When tetragonal ScFe2Pt9 (P4/mmm, no. 123) is calculated with HSE06 hybrid DFT (remark: not the ground state), the elastic constant C13 is 187.4 GPa, the elastic constant C33 is 340.8 GPa, the elastic constant C44 is 143.0 GPa, the largest spin moment on one atom is 3.872 μB and the Poisson's ratio (Hill average) is 0.300.
We ran DFT (PBEsol) on LaMn6Sn4Ge2 (P6/mmm) and found that its elastic constant C13 is 55.02 GPa, its elastic constant C33 is 296.4 GPa, its elastic constant C44 is 69.52 GPa, its largest spin moment on one atom is 2.192 μB, its Poisson's ratio (Hill average) is 0.235 and its longitudinal speed of sound in a polycrystal is 5.333 km/s.
When tetragonal Fe3Pt (I4/mmm, no. 139) is calculated with DFT (PBEsol), the elastic constant C13 is 155.8 GPa, the elastic constant C33 is 199.0 GPa, the elastic constant C44 is 75.65 GPa, the largest spin moment on one atom is 2.665 μB and the Poisson's ratio (Hill average) is 0.391. Measurements on Fe3Pt (ordered fcc, Pm-3m) find an ordered moment of 2.7 μB (for Fe).
We ran DFT (PBEsol) on tetragonal RuCo2Ni2Al5 (P4mm, no. 99) and found that its elastic constant C13 is 131.5 GPa, its elastic constant C33 is 308.0 GPa, its elastic constant C44 is 130.0 GPa, its largest spin moment on one atom is 0.306 μB, its Poisson's ratio (Hill average) is 0.266 and its longitudinal speed of sound in a polycrystal is 7.017 km/s.
We ran DFT-LDA on trigonal NiAgBi2 (P-3m1, no. 164) and found that its elastic constant C13 is 72.56 GPa, its elastic constant C33 is 125.8 GPa, its elastic constant C44 is 43.91 GPa, its Poisson's ratio (Hill average) is 0.353, its longitudinal speed of sound in a polycrystal is 3.437 km/s and its transverse speed of sound in a polycrystal is 1.640 km/s.
When Ru2RhCo3 (P3m1) is calculated with DFT (PBEsol), the elastic constant C13 is 151.8 GPa, the elastic constant C33 is 492.9 GPa, the elastic constant C44 is 115.8 GPa, the largest spin moment on one atom is 1.702 μB, the Poisson's ratio (Hill average) is 0.278 and the longitudinal speed of sound in a polycrystal is 6.458 km/s.
We ran DFT (PBEsol) on TaIr2Ga (I4/mmm) and found that its elastic constant C13 is 212.7 GPa, its elastic constant C33 is 455.8 GPa, its elastic constant C44 is 81.60 GPa, its Poisson's ratio (Hill average) is 0.357, its longitudinal speed of sound in a polycrystal is 4.743 km/s and its transverse speed of sound in a polycrystal is 2.235 km/s.
We ran DFT (PBEsol) on hexagonal Zr3CoAl3Sn2 (P-62m, no. 189) and found that its elastic constant C13 is 76.30 GPa, its elastic constant C33 is 200.4 GPa, its elastic constant C44 is 89.22 GPa, its largest spin moment on one atom is 0.645 μB, its Poisson's ratio (Hill average) is 0.271 and its longitudinal speed of sound in a polycrystal is 5.483 km/s.
When SrAg2S2 (P-3m1) is calculated with DFT (PBEsol), the elastic constant C13 is 44.80 GPa, the elastic constant C33 is 102.7 GPa, the elastic constant C44 is 22.44 GPa, the Poisson's ratio (Hill average) is 0.323, the longitudinal speed of sound in a polycrystal is 4.204 km/s and the transverse speed of sound in a polycrystal is 2.151 km/s.
We ran DFT (PBEsol) on tetragonal PoGa2Se4 (I4/m, no. 87) and found that its elastic constant C13 is 10.95 GPa, its elastic constant C33 is 80.93 GPa, its elastic constant C44 is 17.55 GPa, its Poisson's ratio (Hill average) is 0.151, its longitudinal speed of sound in a polycrystal is 2.852 km/s and its transverse speed of sound in a polycrystal is 1.829 km/s.
When rhombohedral ScBi3S6 (R-3, no. 148) is calculated with r2SCAN meta-GGA, the elastic constant C13 is 46.75 GPa, the elastic constant C33 is 69.87 GPa, the elastic constant C44 is 19.88 GPa and the Poisson's ratio (Hill average) is 0.348.
We ran DFT (PBEsol) on tetragonal Ru2CoCuAl4 (P4mm, no. 99) and found that its elastic constant C13 is 130.2 GPa, its elastic constant C33 is 297.0 GPa, its elastic constant C44 is 114.7 GPa, its largest spin moment on one atom is 0.306 μB, its Poisson's ratio (Hill average) is 0.271 and its longitudinal speed of sound in a polycrystal is 6.668 km/s.